DFT results

1. gas-phase reaction HfCl3(OCH2CF3) → HfCl3 + OCH2CF3: PBE0-D3(BJ) r(Hf-O), leaving ligand, reactant geometry 1.878 Å, Σ(Wiberg-Mayer bond orders) to the leaving ligand 1.08, relaxed bond force constant k_relaxed for the bond that dissociates 456 N/m, Σq_Bader over the atoms of the leaving ligand, reactant state -0.61 e, electronic dissociation energy to unrelaxed fragments 533 kJ/mol
2. gas-phase reaction Hf(OMe)3(OiPr) → Hf(OMe)2(OiPr) + OMe: PBE0-D3(BJ) r(Hf-O), leaving ligand, reactant geometry 1.916 Å, Σ(Wiberg-Mayer bond orders) to the leaving ligand 0.96, relaxed bond force constant k_relaxed for the bond that dissociates 406 N/m, Σq_Bader over the atoms of the leaving ligand, reactant state -0.67 e, electronic dissociation energy to unrelaxed fragments 504 kJ/mol
3. gas-phase reaction Hf(NMe2)3(OSiMe3) → Hf(NMe2)3 + OSiMe3: PBE0-D3(BJ) r(Hf-O), leaving ligand, reactant geometry 1.950 Å, Σ(Wiberg-Mayer bond orders) to the leaving ligand 0.90, relaxed bond force constant k_relaxed for the bond that dissociates 343 N/m, Σq_Bader over the atoms of the leaving ligand, reactant state -0.70 e, electronic dissociation energy to unrelaxed fragments 596 kJ/mol
4. the gas-phase reaction Hf(NMe2)3(dmae) → Hf(NMe2)3 + dmae, dmae: 2-dimethylaminoethoxo: PBE0-D3(BJ) r(Hf-O), leaving ligand, reactant geometry 1.990 Å, r(Hf-N), leaving ligand, reactant geometry 2.592 Å, Σ(Wiberg-Mayer bond orders) to the leaving ligand 1.05, Σq_Bader over the atoms of the leaving ligand, reactant state -0.66 e, electronic dissociation energy to unrelaxed fragments 595 kJ/mol
5. gas-phase reaction Hf(MeCp)(OEt)3 → Hf(MeCp)(OEt)2 + OEt: PBE0-D3(BJ) r(Hf-O), leaving ligand, reactant geometry 1.929 Å, Σ(Wiberg-Mayer bond orders) to the leaving ligand 0.97, relaxed bond force constant k_relaxed for the bond that dissociates 337 N/m, Σq_Bader over the atoms of the leaving ligand, reactant state -0.67 e, electronic dissociation energy to unrelaxed fragments 496 kJ/mol
6. gas-phase reaction HfCl4(OH2) → HfCl4 + H2O: PBE0-D3(BJ) r(Hf-O), leaving ligand, reactant geometry 2.346 Å, Σ(Wiberg-Mayer bond orders) to the leaving ligand 0.28, relaxed bond force constant k_relaxed for the bond that dissociates 63 N/m, Σq_Bader over the atoms of the leaving ligand, reactant state 0.04 e, electronic dissociation energy to unrelaxed fragments 95 kJ/mol